DFT results

HSE06@PBE predicts that GeHf2N4 in P21/m has a theoretical minimum direct band gap of 2.782 eV.